[r2SCAN] AlN, (Hf_Al + Nᵢ) complex, charge 0, Cs symmetry: bond length r(N–N) in the defect center = 1.491 Å, net integrated spin magnetization = 0 μB